Calculated properties

Crystal  Space group  Case  Theory  Remark  Result
Al2 Co6 Fe3 In1  Immm  -  MACE-MPA-0 (machine-learned potential)  -  shear modulus (Hill average) 88.63 GPa; Young's modulus (Hill average) 232.0 GPa; energy of mixing from Co2FeAl and Co2FeIn in the Fm-3m structure 6.663 meV/atom; Poisson's ratio (Hill average) 0.309; longitudinal speed of sound in a polycrystal 6.404 km/s; transverse speed of sound in a polycrystal 3.368 km/s
ordered SnTe0.25S1.75  -  neutral vacant Sn site (VSn) (next to 6 S) in a sheet, 36-atom cell, from the pure elements  r2SCAN+D3(BJ)  doubtful: it includes the strain energy of another functional's geometry  formation energy 4.20 eV
Co4 In1 Mn1  F-43m  neutral vacant In site (VIn), 24-atom cell  r²SCAN  -  density of states within about 0.4 eV of the Fermi level 0.824 states/eV per atom; spin polarisation near the Fermi level -58.80 %; largest spin moment on one atom 3.877 μB
La2 S2 Sc1 Te2  I4/mmm  -  r²SCAN  -  formation energy -2.04 eV/atom
ThSi2-type YSi2  I41/amd  Rh dopant on a Si site (RhSi), 1 in 20  HSE  -  density of states within about 0.4 eV of the Fermi level 0.347 states/eV per atom
Al2 Cu3 In1 Se6  C2  -  rVV10  -  formation energy -0.42 eV/atom
LaPTe  -  (010) film, about 8 Å thick (on the ordered crystal's own axes), with S for the outermost Te  HISS+SOC  -  computed band gap 0.41 eV
Ga8Te3SeS4  P1  neutral Te interstitial, 32-atom cell  HSE06+D3(BJ)  -  computed widest gap near the Fermi level 1.233 eV; computed gap between filled and empty levels 1.233 eV
Co2 Fe1 Ni1  P3m1  -  DFT-LDA  -  density of states within about 0.4 eV of the Fermi level 1.221 states/eV per atom; spin polarisation near the Fermi level -30.69 %; largest spin moment on one atom 2.129 μB
Hf2 Si1  I4/mcm  Fe dopant on a Hf site (FeHf), 1 in 16  GGA-PBEsol  -  substitution energy 2.01 eV
Ba1 Ni2 Si1  R-3m  -  DFT-LDA  -  computed band gap 0.00 eV
ordered Zr1.75Ti0.25Co  C2/m  close pair  r2SCAN+SOC  -  density of states within about 0.4 eV of the Fermi level 1.054 states/eV per atom
Al3 Cu2 Pt3  P4mm  Cd dopant on a Cu site (CdCu) (next to 8 Al and 4 Pt), 1 in 8  r2SCAN+rVV10  -  substitution energy 0.81 eV
full-Heusler ZrNi2Sn  -  -  r²SCAN  -  formation energy -0.51 eV/atom
Co10 Fe3 Mn1  Pm  -  HSE  -  density of states within about 0.4 eV of the Fermi level 0.290 states/eV per atom; spin polarisation near the Fermi level -27.71 %; largest spin moment on one atom 3.506 μB
La2Sc4Ge3O2  I4/mmm  (101) surface, 4.2 Å film  DFT-LDA  doubtful: it includes the strain energy of another functional's geometry  surface energy 1.37 J/m2
Al4 Pd5 Ta1  P4/mmm  -  optPBE-vdW  doubtful: it includes the strain energy of another functional's geometry  formation energy -0.71 eV/atom
Ge2BiSbSe5  Cm  neutral Bi-on-Sb antisite, 36-atom cell  r²SCAN  -  mean outward shift of the defect site's first shell of neighbours 0.038 Å; largest shift of a host atom 0.065 Å
Nb2 O6 V1  P42/mnm  -  GAM  not the ground state  density of states within about 0.4 eV of the Fermi level 0.371 states/eV per atom; spin polarisation near the Fermi level 75.53 %; largest spin moment on one atom 2.257 μB
Au1 Bi4 Pd2  R-3m  -  mBEEF  doubtful: it includes the strain energy of another functional's geometry  formation energy -0.28 eV/atom
Mo1 Ta2 Ti1  Immm  -  HSE  doubtful: it includes the strain energy of another functional's geometry  formation energy -0.07 eV/atom
(110) Mn1 Ta3 surface  P4/mmm  4.4 Å film  BEEF-vdW  doubtful: it includes the strain energy of another functional's geometry  surface energy 2.74 J/m2
Cd1 Se3 Zn2  Cc  -  HISS  -  computed band gap 2.38 eV
Ca1 O6 Sn2 Sr1  Pmn21  vanadium dopant on a Sn site, 1 in 8  r²SCAN  -  net spin moment of the cell 1 μB; largest spin moment on one atom 0.857 μB